Simulation summary

- the reaction SiBr3I* → SiBr3* + I* on Si-terminated Mo5Si3(110): harmonic transition-state theory on rev-vdW-DF2 (remark: this method missed its lab check on barriers; DFT didn't follow the whole path) log10 of the forward rate coefficient in s⁻¹ at 200 °C 11.5, log10 of the forward rate coefficient in s⁻¹ at 300 °C 11.7, log10 of the forward rate coefficient in s⁻¹ at 400 °C 11.8, log10 of the reverse rate constant in s⁻¹ at 300 °C, per site at unit coverages -5.1, log₁₀ of the surface reaction probability per collision from the gas phase at 300 °C 0.0
- reaction Al(CH3)* → Al* + CH3* on Al/Ir-terminated IrAl(110) precovered with 9.8 Al per nm², 1.02 nm² cell: harmonic transition-state theory on rev-vdW-DF2 (remark: this method missed its lab check on clean surfaces' barriers; an adsorbed state may be short-lived; the search may have missed a lower arrangement of the layer) log10 of the forward rate coefficient in s⁻¹ at 200 °C 8.0, log10 of the forward rate coefficient in s⁻¹ at 300 °C 8.8, log10 of the forward rate coefficient in s⁻¹ at 400 °C 9.4
- reaction Si3H8* → SiH3SiH2SiH2* + H* on Si-terminated IrSi(011) (axes b < a < c) precovered with 4.4 PF3 per nm², 1.57 nm² cell: harmonic transition-state theory on r2SCAN+rVV10//rev-vdW-DF2 (remark: the same calculation in rev-vdW-DF2 missed its lab check on clean surfaces' barriers) log10 of the forward rate coefficient in s⁻¹ at 200 °C 3.1, log10 of the forward rate coefficient in s⁻¹ at 300 °C 4.4, log10 of the forward rate coefficient in s⁻¹ at 400 °C 5.3, log10 of the reverse rate constant in s⁻¹ at 300 °C, per site at unit coverages -2.8, log10 of the reactive sticking coefficient at 300 °C, neglecting site blocking by the layer -9.0
- reaction Cu(cyclo[CCH2CH2CHCHCH2CH2CH])* → Cu* + cyclo[CCH2CH2CHCHCH2CH2CH]* on Al/Cu-terminated θ-CuAl2(101): harmonic transition-state theory on r2SCAN+rVV10//rev-vdW-DF2 (remark: the same calculation in rev-vdW-DF2 missed its lab check on barriers; the saddle has no imaginary mode on a rigid slab; the saddle is mainly another motion than the bond's breaking) log10 of the forward rate coefficient in s⁻¹ at 200 °C 9.8, log10 of the forward rate coefficient in s⁻¹ at 300 °C 10.1, log10 of the forward rate coefficient in s⁻¹ at 400 °C 10.4, log10 of the reverse rate constant in s⁻¹ at 300 °C, per site at unit coverages 8.9
- reaction CHNH2* → NH2* + CH* on Al/Cu-terminated η2-CuAl(001) (axes b < c < a): harmonic transition-state theory on rev-vdW-DF2 (remark: this method missed its lab check on barriers) log10 of the forward rate coefficient in s⁻¹ at 200 °C 4.2, log10 of the forward rate coefficient in s⁻¹ at 300 °C 6.0, log10 of the forward rate coefficient in s⁻¹ at 400 °C 7.2, log10 of the reverse rate constant in s⁻¹ at 300 °C, per site at unit coverages -1.6
- step SiH4* + F* → SiH3* + HF* on Mo(321) with a preadsorbed F coverage of 10.8 nm⁻², 1.11 nm² cell: harmonic transition-state theory on RPBE//rev-vdW-DF2 (remark: the layer rearranges into a higher form than its reference, and a lower one may exist; an adsorbed state may be short-lived; it may split as it lands) log₁₀(k1/s⁻¹), forward step, per site with θ = 1 for each adsorbed reactant, T = 200 °C -0.7, log₁₀(k1/s⁻¹), forward step, per site with θ = 1 for each adsorbed reactant, T = 300 °C 1.9, log₁₀(k1/s⁻¹), forward step, per site with θ = 1 for each adsorbed reactant, T = 400 °C 3.7
- the reaction Rh(EtCp)(CO)2* + O* → Rh(cyclo[C(CHCH3)CHCHCHCH])(CO)2* + OH* on Rh(111) precovered with 7.6 O per nm², 1.57 nm² cell: harmonic transition-state theory on RPBE//rev-vdW-DF2 (remark: the layer rearranges into a higher form than its reference, and a lower one may exist; the layer has a lower arrangement that the search missed; the search may have missed a lower arrangement of the layer; may be too fast, as any rise to the separated fragments isn't counted) log₁₀(k1/s⁻¹), forward step, per site with θ = 1 for each adsorbed reactant, T = 200 °C 2.7, log₁₀(k1/s⁻¹), forward step, per site with θ = 1 for each adsorbed reactant, T = 300 °C 4.4, log₁₀(k1/s⁻¹), forward step, per site with θ = 1 for each adsorbed reactant, T = 400 °C 5.6
- reaction MoH2Cp2* → MoH2(Cp)* + (Cp)* on Si-terminated tetragonal MoSi2(112) precovered with 3.6 N(CH3)2 per nm², 1.65 nm² cell: harmonic transition-state theory on RPBE//rev-vdW-DF2 (remark: a lower path may have been missed; DFT didn't follow the whole path; may be too fast, as any rise to the separated fragments isn't counted; the reactant is unbound in this method, so this means little) log10 of the forward rate coefficient in s⁻¹ at 200 °C -4.8, log10 of the forward rate coefficient in s⁻¹ at 300 °C -1.6, log10 of the forward rate coefficient in s⁻¹ at 400 °C 0.6